Computed values

Task: estimate the r²SCAN result for Ag2Zn4Ga (C2/m) (remark: metallic, and in good metals electrons carry most of the heat).
Answer: bulk over shear modulus 2.34, longitudinal sound speed 4.16 km/s, transverse sound speed 2.17 km/s, mean sound speed 2.43 km/s, Debye temperature 287 K and minimum lattice thermal conductivity 0.74 W/(m K)

Q: What does r²SCAN give for SrCa₆Mg₂ (C2/m) (remark: metallic, and in good metals electrons carry most of the heat)?
A: The bulk over shear modulus is 2.05, the longitudinal sound speed is 4.28 km/s, the transverse sound speed is 2.33 km/s, the mean sound speed is 2.59 km/s, the Debye temperature is 227 K and the minimum lattice thermal conductivity is 0.43 W/(m K).

Q: What does r²SCAN give for Tb₅Au₂Sb (I4/mcm) (remark: metallic, and in good metals electrons carry most of the heat)?
A: The bulk over shear modulus is 2.55, the longitudinal sound speed is 3.21 km/s, the transverse sound speed is 1.63 km/s, the mean sound speed is 1.83 km/s, the Debye temperature is 182 K and the minimum lattice thermal conductivity is 0.40 W/(m K).

Q: What does r²SCAN give for Mo₃Rh₂Ir₃ (Immm) (remark: metallic, and in good metals electrons carry most of the heat)?
A: The bulk over shear modulus is 1.86, the longitudinal sound speed is 5.97 km/s, the transverse sound speed is 3.34 km/s, the mean sound speed is 3.72 km/s, the Debye temperature is 454 K and the minimum lattice thermal conductivity is 1.2 W/(m K).

Q: What does r²SCAN give for Sr3Ag2In (P4/mmm) (remark: metallic, and in good metals electrons carry most of the heat)?
A: The bulk over shear modulus is 1.90, the longitudinal sound speed is 3.15 km/s, the transverse sound speed is 1.75 km/s, the mean sound speed is 1.95 km/s, the Debye temperature is 185 K and the minimum lattice thermal conductivity is 0.38 W/(m K).

Q: What does r²SCAN give for CrFeB2 (Amm2) (remark: metallic, and in good metals electrons carry most of the heat)?
A: The bulk over shear modulus is 1.38, the longitudinal sound speed is 9.24 km/s, the transverse sound speed is 5.62 km/s, the mean sound speed is 6.21 km/s, the Debye temperature is 916 K and the minimum lattice thermal conductivity is 2.8 W/(m K).

Q: What does r²SCAN+U give for Fe₂CrO₅ (C2/c)?
A: The bulk over shear modulus is 2.32, the longitudinal sound speed is 8.03 km/s, the transverse sound speed is 4.20 km/s, the mean sound speed is 4.70 km/s, the Debye temperature is 647 K and the minimum lattice thermal conductivity is 2.0 W/(m K).

Task: estimate the r²SCAN+rVV10 result for Pd(NO₃)₂·2H₂O (P2₁/c).
Answer: bulk over shear modulus 2.27, longitudinal sound speed 3.79 km/s, transverse sound speed 1.99 km/s, mean sound speed 2.23 km/s, Debye temperature 311 K and minimum lattice thermal conductivity 0.95 W/(m K)

Task: estimate the r²SCAN result for LaCuZnSi₂ (I-4m2) (remark: metallic, and in good metals electrons carry most of the heat).
Answer: bulk over shear modulus 1.61, longitudinal sound speed 5.52 km/s, transverse sound speed 3.21 km/s, mean sound speed 3.57 km/s, Debye temperature 407 K and minimum lattice thermal conductivity 0.98 W/(m K)

Q: What does r²SCAN give for NiPd₄In (C2/m) (remark: metallic, and in good metals electrons carry most of the heat)?
A: The bulk over shear modulus is 3.54, the longitudinal sound speed is 4.52 km/s, the transverse sound speed is 2.05 km/s, the mean sound speed is 2.31 km/s, the Debye temperature is 279 K and the minimum lattice thermal conductivity is 0.79 W/(m K).

Q: What does r²SCAN+rVV10 give for C₃₀H₂₈B₂N₂O₄ (P-1)?
A: The bulk over shear modulus is 2.53, the longitudinal sound speed is 3.71 km/s, the transverse sound speed is 1.89 km/s, the mean sound speed is 2.12 km/s, the Debye temperature is 305 K and the minimum lattice thermal conductivity is 0.98 W/(m K).

Task: estimate the r²SCAN+rVV10 result for C8H7Cl2N3S (P-1).
Answer: bulk over shear modulus 2.84, longitudinal sound speed 3.27 km/s, transverse sound speed 1.60 km/s, mean sound speed 1.80 km/s, Debye temperature 235 K and minimum lattice thermal conductivity 0.69 W/(m K)

Task: estimate the r²SCAN result for Pd3Ga2S2 (R-3m) (remark: metallic, and in good metals electrons carry most of the heat).
Answer: bulk over shear modulus 2.99, longitudinal sound speed 4.11 km/s, transverse sound speed 1.98 km/s, mean sound speed 2.22 km/s, Debye temperature 257 K and minimum lattice thermal conductivity 0.68 W/(m K)

Q: What does r²SCAN+rVV10 give for Rb3KAu2As2 (Pm)?
A: The bulk over shear modulus is 2.33, the longitudinal sound speed is 2.55 km/s, the transverse sound speed is 1.33 km/s, the mean sound speed is 1.49 km/s, the Debye temperature is 141 K and the minimum lattice thermal conductivity is 0.29 W/(m K).

Q: What does r²SCAN give for Ba₂Pd₄Ge₃As (P-4m2) (remark: metallic, and in good metals electrons carry most of the heat)?
A: The bulk over shear modulus is 2.81, the longitudinal sound speed is 3.87 km/s, the transverse sound speed is 1.90 km/s, the mean sound speed is 2.13 km/s, the Debye temperature is 229 K and the minimum lattice thermal conductivity is 0.56 W/(m K).

Task: estimate the r²SCAN result for Sr₃Ni₄Ga₄ (I-43m) (remark: metallic, and in good metals electrons carry most of the heat).
Answer: bulk over shear modulus 1.90, longitudinal sound speed 4.60 km/s, transverse sound speed 2.56 km/s, mean sound speed 2.85 km/s, Debye temperature 316 K and minimum lattice thermal conductivity 0.75 W/(m K)